Simulation summary

* NiFe5 (P2/m): PET-OMat-S (machine-learned potential) lowest zone-center optical phonon frequency (negative if imaginary) -49.52 cm-1